First-principles data

revPBE gives a sheet of ZrSnSe4 an energy of formation of -0.78 eV/atom.